Calculated properties

freestanding SnO₂ thin film with (001) surfaces and 6 cation layers derived from the orthorhombic α-PbO₂-type structure (Pbcn), pristine surface, indexed using lattice parameters 4.7, 5.7 and 5.2 Å; r2SCAN+rVV10 (remark: not checked against measurements); mean bond length in cation layer 1 (counted from the surface, mean of both faces) 2.042 Å; mean bond length in cation layer 2 (counted from the surface, mean of both faces) 2.060 Å; mean bond length in cation layer 3 (counted from the surface, mean of both faces) 2.066 Å
α-GaN, pair made of substitutional tin on the gallium site and interstitial nitrogen, charge 0, atom: Sn with 5 N at 2.05 to 2.08 Å, part of the defect; HSE06 ΔSCF on r2SCAN geometries (remark: such values missed their lab check, which had only other elements); core-level Sn 3d binding-energy shift (relative to Sn on Ga's site at charge +1) -0.90 eV
gaseous (CH3)2CNH; ωB97M-V//ωB97X-D3(BJ) (remark: not checked against measurements); adiabatic ionization energy 9.02 eV
electron-induced dipolar dissociation of gaseous Sc(SH)₃ into Sc(SH)₂⁺ and SH⁻; CCSD(T)//ωB97X-D3(BJ) (remark: not checked against measurements); thermochemical threshold energy at 0 K 8.52 eV
clean Cu(111) surface, Si atom (bonded to 3 H, and to 3 Cu of the surface) of intact adsorbed Si2H6, at a coverage of 1.14/nm²; PBEsol ΔSCF on r2SCAN+rVV10 geometries (remark: not checked against measurements; partly dissociated, with a bond stretched by over 18%; at best metastable, as a reacted form is lower); core-level Si 2p3/2 binding-energy shift (relative to Si bonded to 3 H and Si in gaseous Si2H6, after adding the adsorbate-free surface's work function) -1.64 eV
Ir (Fm-3m), tensile axis ∥ [100], all other σij = 0; r²SCAN (remark: past the first instability in r2SCAN); shortest Ir-Ir distance (among the unstrained crystal's neighbours, at the highest stress) 2.59 Å; longest Ir-Ir distance (among the unstrained crystal's neighbours, at the highest stress) 2.98 Å
hydroxylated (-111) face of monoclinic-phase ZrO₂ bearing 4.5 bridging OH groups per square nanometer, I atom (no bond to the surface; accepting 3 H bonds from O) of reacted SiH2I2 (split into SiH2 (on O and Zr), I (on Zr) and I (with no bond to the surface)), at a coverage of 0.75/nm²; HSE06 ΔSCF on r2SCAN+rVV10 geometries (remark: not checked against measurements; other products may be lower); core-level I 3d5/2 binding-energy shift (relative to I bonded to Si in gaseous SiH2I2) -3.91 eV
clean (10-10) surface of AlN, reaction AlCl3(g) → AlCl2* + Cl* (dissociative adsorption; AlCl2 goes to the N atom and Cl to the Al atom) at two bonded surface atoms (bare Al and bare N), A = 1.23 nm² per surface cell; transition-state theory on ωB97M-V//r2SCAN+rVV10 (remark: r2SCAN+rVV10 missed its lab check on barriers); log10 of the rate constant of crossing the barrier in s⁻¹ (from the adsorbed state, 1100 °C) 11.5; log10 of the rate constant of crossing the barrier in s⁻¹ (from the adsorbed state, 1350 °C) 11.7; log10 of the rate constant of crossing the barrier in s⁻¹ (from the adsorbed state, 1600 °C) 11.8
SiCl₃* → SiCl₂* + Cl* on Co(0001); rev-vdW-DF2; Cl-Si distance in the transition state (breaking bond) 2.36 Å; magnitude of the transition state's imaginary frequency (rigid slab) 62 cm-1; net Bader charge on the adsorbate in the transition state -0.32 e; zero-point correction to the forward barrier -0.01 eV
N on O's site in a stack of amorphous Al₂O₃ between TiN(001) electrodes with 5.2 more O per nm², distance to the outermost electrode plane 1.9 Å, interface 1, neighbours: 2 Al, 1 Ti, sheet density 8.6×10¹³ cm⁻²; PBEsol (remark: one site in one model); number of Bader electrons that the electrode gains from the defect -0.23; Bader charge of the N atom -1.74 e
near-interface oxygen vacancy in a-HfO₂/a-InGaZnO₄, 1.0 Å into the amorphous InGaZnO4 from interface 1, total charge +2, reaction: H in the O vacancy + H on a nearby anion → the vacancy + H2; HSE06 + transition-state theory with a kT/h prefactor (remark: one path at one site in one model; not checked against measurements); log10 of the zero-point-corrected forward rate per second (at 125 °C) -13.1; log10 of the zero-point-corrected forward rate per second (at 400 °C) -2.2; log10 of the zero-point-corrected reverse rate per second (at 125 °C) 5.9; log10 of the zero-point-corrected reverse rate per second (at 400 °C) 9.0
RuSb (Pnma), (110) top surface, current in that plane and perpendicular to [001], single crystal with fully diffuse surfaces; r2SCAN + a Boltzmann size-effect model (remark: not checked against measurements; its bulk resistivity comes from a calculation that missed its lab check); square-wire resistivity at 295 K (5 nm wide) 112 μΩ cm; square-wire resistivity at 295 K (10 nm wide) 94.3 μΩ cm; square-wire resistivity at 295 K (20 nm wide) 86.0 μΩ cm
thermal ALD of Mo3Si on Si-terminated Mo3Si(110) from Mo((CH3)3CN)2(N(CH3)2)2, then SiCl4, then H2, doses: 10 Pa for 2 s then 100 Pa for 10 s then 100 Pa for 10 s, with 5 s purges; a mean-field microkinetic model on rev-vdW-DF2 (worse than guessing on published processes) (remark: this model missed its lab check; growth from the precursor alone may be false; the model has no sink for the precursor's carbon, so any that stays limits growth; saturation is unsure, as dense layers rebuild the surface; no growth of Mo3Si, with solid Si3N4 favoured; that may be false, as this functional puts deposition too far uphill; not yet steady); net Mo growth per cycle (100 °C) 0.00 atoms/nm²; net Si growth per cycle (100 °C) 0.00 atoms/nm²
Pt₂Si (I4/mmm), interstitial platinum; PBEsol + dilute-defect thermodynamics (remark: not checked against measurements; may depend on the cell's size); effective formation energy at low temperature (stoichiometric crystal) 2.57 eV
the reaction NH* + O* → OH* + N* on Si-terminated C54-TiSi2(111); RPBE//rev-vdW-DF2; activation barrier from the separately adsorbed reactants 0.69 eV
P42/nmc tetragonal ZrO₂ containing 12.5% gadolinium and 12.5% tantalum on the metal sites, zero stress, one Zr₂₄Gd₄Ta₄O₆₄ special quasirandom structure (SQS); HSE06 on r2SCAN+rVV10 geometries (remark: not checked against measurements; 4f levels left out); highest filled level relative to the polar Pca21 phase's (aligned at the anions) -0.11 eV; lowest empty level relative to the polar Pca21 phase's (aligned at the anions) 0.10 eV
CH₃CHC(O)CHCHCHCH on the (111) surface of nickel; rev-vdW-DF2 (remark: close to its periodic image, so may depend on the cell's size); net Bader charge on the adsorbate -0.99 e; work function change on adsorption (one adsorbate per 0.85 nm²) -0.94 eV; highest harmonic wavenumber of the adsorbate 3020 cm-1
an isolated pair of neutral V and In atoms, lowest electronic state found, positive if the In end is positive; scalar-relativistic r2SCAN; dipole moment (0.25 Å apart) -0.12 D; dipole moment (0.3 Å apart) 1.69 D; dipole moment (0.35 Å apart) 1.53 D; dipole moment (0.4 Å apart) 1.49 D; dipole moment (0.45 Å apart) 1.19 D; dipole moment (0.5 Å apart) 0.25 D
non-crystalline TiO₂ with 4.1 surface OH groups per square nanometer, bis(ethylcyclopentadienyl)ruthenium adsorbed on a full inhibitor layer of (dimethylamino)trimethylsilane (bound by SiMe3(NMe2) + H* → SiC3H9* + C2H7N; 3.4 per nm²), cell footprint 1.46 nm², gas pressure set to 10 Pa; transition-state theory on optB88-vdW//r2SCAN+rVV10 (remark: not checked against measurements; one patch of a glass that a learned potential made; with estimated vibrations); log10 of the equilibrium fractional coverage by the intact molecule, ignoring reactions (250 °C) -5.9
amorphous WO3 with 4.1 OH per nm² (a model of tungsten's native oxide), reaction [C4H12NSi]H* + MoCl5 → [C4H12NSi]MoCl4* + HCl at a full inhibitor layer of bis(dimethylamino)dimethylsilane (bound by SiMe2(NMe2)2 + 2 H* → SiC4H13N* + C2H7N; 2.0 per nm²), less one molecule per cell,, 1.46 nm² cell, gas at 10 Pa; transition-state theory on rev-vdW-DF2//r2SCAN+rVV10 (remark: not checked against measurements; from a constrained structure, not a true saddle; one patch of a glass that a learned potential made; with estimated vibrations); log10 of the rate constant of the reaction from the adsorbed state in s⁻¹ (400 °C) -12.7
4H-SiC (P63mc), interstitial Cu, in the lowest form on its migration path; HSE06 (remark: a rival form or path lies close; not checked against measurements); lowest principal value of the elastic dipole (positive if it expands the crystal) (charge +1, Fermi level at the valence band top) 11.8 eV; middle principal value of the elastic dipole (positive if it expands the crystal) (charge +1, Fermi level at the valence band top) 16.2 eV; highest principal value of the elastic dipole (positive if it expands the crystal) (charge +1, Fermi level at the valence band top) 16.2 eV
the gas-phase dissociative ionization e⁻ + GeH3(tBu) → GeH3 + tBu⁺ + 2 e⁻; CCSD(T)//ωB97X-D3(BJ) (remark: not checked against measurements); thermochemical threshold energy at 0 K 9.84 eV
regular network Zn-O bond near the interface of a-InGaZn₄O₇ with an a-Al₂O₃ overlayer, 0.1 Å into the amorphous InGaZn4O7 from interface 2, total charge 0, reaction: Zn-O + H2O → Zn-OH + H-O; HISS (remark: one path at one site in one model; the bonds that change differ from those named; an end point may not be fully relaxed; more than one step, with one saddle converged; not checked against measurements); forward barrier 1.02 eV
amorphous multicomponent oxide with In, Ga and Zn cations in a mole ratio of 3:1:2, In atom (neighbours O at 2.09, 2.11, 2.12, 2.15 and 2.20 Å; nearest metal Zn at 3.01 Å; 2.45 Å from the defect) at an O vacancy (charge +2; the missing O was bonded to 2 In and 1 Ga; nearest metals In at 2.2 Å, In at 2.5 Å, Ga at 3.0 Å, Ga at 3.1 Å and In at 3.3 Å); r²SCAN (remark: not checked against measurements; a learned potential made the glass; includes a lasting rearrangement of the glass; without the cell's charged background, about 0.2 eV higher per unit of positive charge; with the core hole its sign may differ); initial-state In 1s binding-energy shift (relative to its element's mean in the defect-free film) 0.49 eV; initial-state In 1s binding-energy shift (relative to the same atom without the defect) 0.42 eV
polar Pca2₁ phase of ZrO₂ with 3.12 cat.% Ba and compensating vacancies on 1.56% of O sites, ε_biax = -1%, (111) film, one Zr₃₁BaO₆₃ SQS, monodomain, axes: 1 long, 3 along P (P = 0 in fluorite); r²SCAN (remark: not checked against measurements); elastic constant C44 85 GPa; elastic constant C55 83 GPa; elastic constant C66 114 GPa
AlBr2Cl adsorbed on Al/Sc-terminated Al3Sc(111); detailed balance with unit sticking on optB88-vdW//rev-vdW-DF2 (remark: the same calculation in rev-vdW-DF2 missed its lab check on binding energies); log10 of the desorption rate constant in s⁻¹ (200 °C) -4.4; log10 of the desorption rate constant in s⁻¹ (300 °C) -0.8; log10 of the desorption rate constant in s⁻¹ (400 °C) 1.7
InGaZnO₄ in a low-density amorphous state at 5.24 g/cm³, O atom (bonded to 1 Ga and 2 Zn at 1.85 to 1.99 Å), non-defective cell, melt-quench realization 3; LAK on r2SCAN geometries (remark: such values missed their lab check; a learned potential made the glass); quadrupole coupling C_Q of ¹⁷O 4.65 MHz
reaction WOF₄* + Si* → WOF₃* + SiF* on Si-terminated tetragonal WSi₂(112); rev-vdW-DF2 (remark: this method missed its lab check); activation barrier from the separately adsorbed reactants 0.39 eV
gas-phase reaction Al(OMe)3 → Al(OMe)2 + OMe; a collision-limit estimate on ωB97M(2)//PBE0-D3(BJ) (remark: not checked against measurements); log10 of an upper bound on the high-pressure rate constant in s⁻¹ (200 °C) -32.7; log10 of an upper bound on the high-pressure rate constant in s⁻¹ (300 °C) -23.6; log10 of an upper bound on the high-pressure rate constant in s⁻¹ (400 °C) -17.2
hydrogenated amorphous silicon carbonitride (SiCN:H) with 39% H (modelled as Si36N22C28H54), one Kr atom; PBE0-D3(BJ) on r2SCAN+rVV10 geometries (remark: not checked against measurements; the glass is a bond-switching model); barrier to permeation (highest point of the easiest path through the glass, relative to the free gas, median over 5 cells) 0.84 eV; barrier to diffusion (highest point of the easiest path through the glass, relative to the lowest site, median over 5 cells) 1.01 eV
wurtzite GaN with 33.3% Sc on the cation sublattice, (0001) thin film under -1% biaxial strain, one quasirandom Ga₃₂Sc₁₆N₄₈ supercell; LDA (remark: not checked against measurements); lattice constant a 3.237 Å; lattice constant c 5.197 Å
TlCu4S3 (P4/mmm), r2SCAN structure; LAK + Boltzmann transport with a constant mean free path (remark: not checked against measurements); transverse orbital magnetoresistance Δρ/ρ (averaged over three axes, with field times mean free path at 100 T nm) 1.6 %; transverse orbital magnetoresistance Δρ/ρ (averaged over three axes, with field times mean free path at 1000 T nm) 52 %; longitudinal orbital magnetoresistance Δρ/ρ (averaged over three axes, with field times mean free path at 100 T nm) 0.74 %; longitudinal orbital magnetoresistance Δρ/ρ (averaged over three axes, with field times mean free path at 1000 T nm) 15 %